DFT results

ordered ZnS0.2Se0.4Te0.4 (I-4m2, No. 119), Zn-site Sb (Sb_Zn) (next to 4 Te), site fraction 1/15 | DD-RSH-CAM | calculated ε(lowest unoccupied) − ε(highest occupied): 0.745 eV | total magnetic moment per cell: 1 μB | largest on-site spin moment: 0.319 μB
Hf2Te3 (R-3), neutral Hf vacancy (7-fold site), 30-atom cell, Te-rich | HSE06 (remark: doubtful: it includes the strain energy of another functional's geometry) | defect formation energy: -1.13 eV
ScNi3Ga2 (10-10) surface (P63/mmc, No. 194), 3.5 Å slab | SCAN+rVV10 | calculated bandgap: 0.00 eV
NaReF6 (Fm-3m, No. 225), Re-site W (W_Re), site fraction 1/4 | GGA-PBEsol | substitution energy: -2.90 eV
ordered Mg0.125Cd0.25Zn0.625O (Pm, No. 6) | SevenNet-l3i5 (machine-learned potential) | average volume per atom: 13.4 A^3/atom
Na2Ta2SeS3 (P3m1), (11-20) surface, 8.5 Å film | GGA-PBEsol | average nearest-neighbour interatomic distance: 2.529 Å | separation of the film's two opposite outermost atomic planes: 10.10 Å | shortest interatomic contact: 2.294 Å
TiS3 (titanium trisulfide) (P21/m, No. 11), Ti-site Al (Al_Ti), site fraction 1/8 | HSE06+D3(BJ) (remark: doubtful) | calculated largest energy gap near the Fermi level: 0.742 eV | total magnetic moment per cell: 0.500 μB | largest on-site spin moment: 0.091 μB [experimental value: undoped TiS3 (P21/m): band gap 1.3 eV]
heazlewoodite (trinickel disulfide), (0001) surface plane, 7.0 Å slab | GGA-PBEsol | vacuum work function: 5.35 eV
LaYO3 (lanthanum yttrium oxide) (R-3, No. 148), (0001) surface plane, 10.2 Å slab | GGA-PBEsol | valence band maximum below the vacuum level: 2.74 eV
BeZnTe2 (Pmc21) | GGA-PBEsol | formation energy per atom: -0.36 eV atom⁻¹
Sr3Ti2RuO9 (Cmmm, No. 65) | r²SCAN | density of states N(E) averaged over approximately EF ± 0.4 eV: 0.119 states/eV per atom | spin polarisation near the Fermi level: -80.42 % | largest on-site spin moment: 1.239 μB
A15 V3Au | rev-vdW-DF2 | density of states N(E) averaged over approximately EF ± 0.4 eV: 1.430 states/eV per atom
LiLa2FeO6 (R-3, No. 148), Fe-site P (P_Fe), site fraction 1/4 | MS0 (remark: not the ground state; doubtful: it includes the strain energy of another functional's geometry) | substitution energy: -3.30 eV
K2CdCl4 (100) surface (C2/m, No. 12), 5.7 Å slab | HSE06 | average nearest-neighbour interatomic distance: 2.765 Å | separation of the film's two opposite outermost atomic planes: 3.414 Å | shortest interatomic contact: 2.659 Å
TiGeO4 (Cmmm, No. 65), Ge-site Al (Al_Ge), site fraction 1/4 | GGA-PBEsol | substitution energy: -1.72 eV
Pt2Ni (I4/mmm), (100) surface, 8.1 Å film | r²SCAN | specific surface energy: 2.18 J m⁻²